Calculated properties

| crystal | symmetry | system | experimental value | method | result |
|---|---|---|---|---|---|
| zinc-blende CuCl | F-43m | started as zinc blende | density = 4.138 g/cm³ (nantokite, calculated from X-ray cell), a = 5.4 Å (sphalerite) | GGA-PBEsol | calculated density 4.443 g/cm³; average nearest-neighbour interatomic distance 2.291 Å; unit-cell parameter a 5.290 Å; shortest Cu nearest-neighbor distance 2.291 Å |
| InGaAlP₃ | P3m1, trigonal | -2.25% uniaxial strain parallel to [1-100] | - | GW (G0W0@PBE) | computed electronic band gap 1.60 eV |